Computed values

## MnZrSr₂O₆ (space group P4/mmm)
PBEsol results
formation enthalpy: -2.83 eV/atom